r²SCAN run on single Si atom adsorbed on the fcc Rh(111) surface in each periodic cell, surface area per cell: 100 Å² finished: mean Rh-Si bond length between added atoms and the substrate = 2.28 Å